DFT results

Crystal & Symmetry & Case & Method & Density of states within about 0.4 eV of the Fermi level [states/eV per atom] \\
\hline
PdAl2 & Fm-3m & Ag substituting for Pd, 1 in 8 & HISS & 0.320 \\
La3Pd5Si & C2/m & - & HSE06 & 0.396 \\